Within TASK, an N vacancy near the Si₃N₄/polar-Al₀.₂₅Ga₀.₇₅N interfaces (depth 5.3 Å in a-Si₃N₄ from interface 2 with the N face (000-1) of Al₀.₂₅Ga₀.₇₅N, site with 3 Si neighbours) (remark: one site in one model; includes a wider rearrangement of the stack; the same calculation in HSE06 missed its lab check) is found to have a defect transition level (+1/-1) above E_V of Al₀.₂₅Ga₀.₇₅N of 3.29 eV.